Task: estimate the PBEsol result for ZrSnGeSiO8 (space group P-1) (remark: doubtful: the cell and its end members may not have kept one structure).
Answer: mixing enthalpy with respect to P-1 SnGe$_2$SiO$_8$ and P-1 Zr$_2$SnSiO$_8$ 0.783 meV per atom